Calculated properties

diamond cubic silicon, nearest-neighbor Co(i)–Al(Si) pair, charge 0, spin 1, about C3v symmetry, nucleus: Si with 3 Si at 2.35 Å, 1 Al at 2.47 Å and 1 Co at 2.70 Å, 2.7 Å from the atom with the most spin, mean of 3 alike by hybrid DFT (HSE06) (remark: the isotropic part lacks core polarization) => ²⁹Si Fermi contact term -15.1 MHz, axial component b of the ²⁹Si hyperfine tensor (A∥ = a + 2b) -0.69 MHz
4H-SiC (P63mc), vacancy of Si next to interstitial H, 4H polytype, charge 0, spin 3/2, on the hexagonal site of Si, about C3v symmetry, nucleus: Si with 4 C at 1.84 to 1.89 Å, 1.84 Å from the atom with the most spin, mean of 6 alike by PBEsol on HSE06 geometries (remark: a state with opposed spins is lower; not HSE06's ground state; the isotropic part lacks core polarization) => ²⁹Si Fermi contact term 8.09 MHz, axial component b of the ²⁹Si hyperfine tensor (A∥ = a + 2b) 0.04 MHz
quartz (silica) (#154), nearest-neighbor O(i)–As(Si) pair, charge 0, spin 1/2, about C1 symmetry, nucleus: Si with 4 O at 1.60 to 1.61 Å, 3.57 Å from the atom with the most spin by DD-PBE0 on HSE06 geometries (remark: the isotropic part lacks core polarization) => ²⁹Si Fermi contact term 2.02 MHz, axial component b of the ²⁹Si hyperfine tensor (A∥ = a + 2b) -0.28 MHz
beta-silicon nitride, Fe(Si) center, charge +1, spin 5/2, about Cs symmetry, nucleus: Si with 4 N at 1.72 to 1.74 Å, 3.1 Å from the atom with the most spin, mean of 2 alike by PBEsol on HSE06 geometries (remark: a state with opposed spins is lower; not HSE06's ground state; not a gapped ground state in this method; the isotropic part lacks core polarization) => ²⁹Si Fermi contact term -2.62 MHz, axial component b of the ²⁹Si hyperfine tensor (A∥ = a + 2b) -0.54 MHz